First-principles data

Q: What does r2SCAN meta-GGA give for a neutral H interstitial in Ca6ZrSe8 [Fm-3m] (30-atom cell) (remark: doubtful: the moment doesn't fit the electron count, so bands are partly filled on this k-mesh)?
A: The net spin magnetisation per cell is 0.556 μB and the maximum atom-resolved spin moment is 0.161 μB.

Q: What does DFT (PBEsol) give for a Ru atom occupying a Ga lattice site (site 2 of 3) in In₅Ga₃P₅Sb₃ [P1] (1-in-6 replacement) (remark: doubtful)?
A: The net spin magnetisation per cell is 0.452 μB and the maximum atom-resolved spin moment is 0.153 μB.

Q: What does r2SCAN meta-GGA give for Cu substituting for Mg (5-fold site) in Mg3BN3 [P4/mmm] (1 in 24) (remark: doubtful)?
A: The net spin magnetisation per cell is 1 μB.

Task: estimate the r2SCAN meta-GGA result for a N atom occupying an O lattice site (site 2 of 2) in MgIn₂GeO₆ [R3] (1-in-24 replacement).
Answer: net spin magnetisation per cell 1 μB and maximum atom-resolved spin moment 0.670 μB

Q: What does DFT-LDA give for neutral interstitial B in r-boron nitride [R3m] (supercell size: 50 atoms)?
A: The net spin magnetisation per cell is 1 μB and the maximum atom-resolved spin moment is 0.226 μB.

Task: estimate the r2SCAN meta-GGA result for neutral interstitial Mn in Rb₂MgMnF₆ [P4/mmm] (supercell size: 30 atoms) (remark: not the ground state).
Answer: net spin magnetisation per cell 18 μB and maximum atom-resolved spin moment 4.414 μB

Task: estimate the MS-PBEl result for a Ga atom occupying a Mg lattice site in rock-salt magnesium oxide (dopant: Ga, 12.5%) (remark: doubtful).
Answer: net spin magnetisation per cell 0.453 μB and maximum atom-resolved spin moment 0.193 μB

Q: What does DFT (PBEsol) give for neutral antisite Ni on the Mn sublattice in Ac₂MnNiO₆ [C2/m] (supercell size: 40 atoms) (remark: doubtful: the moment doesn't fit the electron count, so bands are partly filled on this k-mesh)?
A: The net spin magnetisation per cell is 15.67 μB and the maximum atom-resolved spin moment is 2.687 μB.

Q: What does WC give for neutral antisite Mg on the Mn sublattice in Mg₃MnN₃ [P3] (supercell size: 42 atoms)?
A: The net spin magnetisation per cell is 1 μB and the maximum atom-resolved spin moment is 1.781 μB.

Q: What does LDA+U give for a neutral Ag vacancy defect (5-fold site) in Ag₂CuPO₄ [P1] (supercell size: 32 atoms)?
A: The net spin magnetisation per cell is 1 μB and the maximum atom-resolved spin moment is 0.328 μB.

Task: estimate the r²SCAN+D3(BJ)-ATM result for Sb substituting for Cd (site 3 of 3) in Cd4STe3 [Pmn21] (1 in 16).
Answer: net spin magnetisation per cell 1 μB and maximum atom-resolved spin moment 0.364 μB

Q: What does DFT (PBEsol) give for a neutral O vacancy (next to 1 Fe) in Sr4FeSbO8 [Cmmm] (28-atom cell) (remark: not the ground state)?
A: The net spin magnetisation per cell is 8 μB and the maximum atom-resolved spin moment is 3.483 μB.

Q: What does r²SCAN+rVV10 give for Mn substituting for Si in CdSiP2 [I-42d] (1 in 10)?
A: The net spin magnetisation per cell is 3 μB and the maximum atom-resolved spin moment is 3.224 μB.

Task: estimate the HSE06 hybrid DFT result for a Se atom occupying a Sb lattice site in BaMg₂Sb₂ [C2/c] (1-in-16 replacement) (remark: doubtful).
Answer: net spin magnetisation per cell 1 μB

Q: What does rVV10 give for a S atom occupying a Br lattice site (site 2 of 2) in FeZrBr₆ [C2/m] (1-in-24 replacement)?
A: The net spin magnetisation per cell is 1 μB.

Q: What does r2SCAN meta-GGA give for Sb substituting for Ge in MgSc2GeO6 [R3] (14.3% Sb)?
A: The net spin magnetisation per cell is 1 μB and the maximum atom-resolved spin moment is 0.197 μB.

Task: estimate the DFT (PBEsol) result for an Al atom occupying a Fe lattice site in HfTaFe₄ [F4̄3m] (1-in-16 replacement) (remark: doubtful).
Answer: net spin magnetisation per cell 20.1 μB

Q: What does r²SCAN+D3(BJ) give for a neutral Ca vacancy in Ca2SnS4 [Pbam] (28-atom cell)?
A: The net spin magnetisation per cell is 1.988 μB and the maximum atom-resolved spin moment is 0.221 μB.

Task: estimate the DFT-LDA result for a B atom occupying a Ge lattice site (site 2 of 3) in SnGe₃Te₄ [Pm] (1-in-12 replacement) (remark: doubtful: the moment doesn't fit the electron count, so bands are partly filled on this k-mesh).
Answer: net spin magnetisation per cell 0.670 μB and maximum atom-resolved spin moment 0.075 μB

Q: What does PBEsol+U give for a Cu atom occupying a Li lattice site (site 2 of 2) in hexagonal lithium peroxide (dopant: Cu, 25%)?
A: The net spin magnetisation per cell is 1.986 μB and the maximum atom-resolved spin moment is 0.669 μB.

Task: estimate the OFR2 result for Sc substituting for Zn (site 2 of 2) in 4H-ZnS [P63mc] (1 in 16) (remark: doubtful: the moment doesn't fit the electron count, so bands are partly filled on this k-mesh).
Answer: net spin magnetisation per cell 0.891 μB and maximum atom-resolved spin moment 0.519 μB

Q: What does DFT (PBEsol) give for a Si atom occupying a P lattice site (site 1 of 2) in BaCoP₂O₇ [P1̄] (1-in-12 replacement)?
A: The net spin magnetisation per cell is 19 μB and the maximum atom-resolved spin moment is 2.613 μB.

Task: estimate the r²SCAN+D4 result for a Se atom occupying an I lattice site in Sr₄AuN₂I [R3̄m] (1-in-4 replacement).
Answer: net spin magnetisation per cell 1 μB and maximum atom-resolved spin moment 0.251 μB

Q: What does DFT (PBEsol) give for Si substituting for Sb in In4P2AsSb [P-4m2] (1 in 4) (remark: doubtful)?
A: The net spin magnetisation per cell is 0.300 μB and the maximum atom-resolved spin moment is 0.083 μB.

Task: estimate the SCAN+rVV10 result for a Sb atom occupying a Ca lattice site in Ba₂CaSeO₆ [Fm3̄m] (1-in-4 replacement) (remark: doubtful: the moment doesn't fit the electron count, so bands are partly filled on this k-mesh).
Answer: net spin magnetisation per cell 0.555 μB and maximum atom-resolved spin moment 0.034 μB

Q: What does DFT (PBEsol) give for a Mn atom occupying a vanadium lattice site in A15 V₃Pd (1-in-24 replacement) (remark: doubtful)?
A: The net spin magnetisation per cell is 2.495 μB.

Q: What does DFT (PBEsol) give for a Rh atom occupying a Nb lattice site in zeta-niobium pentoxide (1-in-8 replacement)?
A: The net spin magnetisation per cell is 2 μB and the maximum atom-resolved spin moment is 0.735 μB.

Q: What does r²SCAN+D3(BJ) give for a La atom occupying a Zr lattice site in ZrGe₂O₆ [C2/c] (1-in-4 replacement)?
A: The net spin magnetisation per cell is 1 μB and the maximum atom-resolved spin moment is 0.268 μB.

Q: What does DFT-LDA give for a neutral Ag vacancy defect in AgMnInTe₃ [P1] (supercell size: 36 atoms) (remark: doubtful)?
A: The net spin magnetisation per cell is 0.036 μB and the maximum atom-resolved spin moment is 4.603 μB.

Task: estimate the DFT (PBEsol) result for a neutral Br vacancy defect in YTlGeBr₆ [P312] (supercell size: 27 atoms).
Answer: net spin magnetisation per cell 1 μB and maximum atom-resolved spin moment 0.331 μB

Task: estimate the HSE06 hybrid DFT result for a Sn atom occupying an As lattice site (site 2 of 2) in In₇P₃As₄ [R3] (1-in-8 replacement) (remark: doubtful).
Answer: net spin magnetisation per cell 0.250 μB and maximum atom-resolved spin moment 0.043 μB

Q: What does r2SCAN meta-GGA give for a Mo atom occupying an Y lattice site in beta-yttrium disilicate [C2/m] (1-in-6 replacement)?
A: The net spin magnetisation per cell is 3 μB.